Computed values

When BiF3 (P6_3/mmc, #194) (at 10 GPa) is calculated with BEEF-vdW, the median photon energy hν for optical transitions is 8.168 eV.